Formula  Symmetry  System  Theory  Remark  Result
IGZO  P2/m, monoclinic  substitutional Pt on the Ga site (Pt(Ga)), Ga and Zn ordered in rows, charge 0, spin 1/2, about Cs symmetry, nucleus: Zn with 4 O at 1.98 to 2.01 Å, 3.11 Å from the atom with the most spin, mean of 2 alike  r2SCAN on HSE06 geometries  -  C_Q(⁶⁷Zn) 6.37 MHz; ∫(ρ↑ − ρ↓) dV over the atom's Voronoi cell 0.014 electrons
wurtzite ZnO  P63mc  vacancy of Zn, charge -1, spin 1/2, about Cs symmetry, nucleus: Zn with 4 O at 1.96 to 1.98 Å, 4.82 Å from the atom with the most spin, mean of 2 alike  r2SCAN on HSE06 geometries  the sign means little, as η is near 1  C_Q(⁶⁷Zn) 2.18 MHz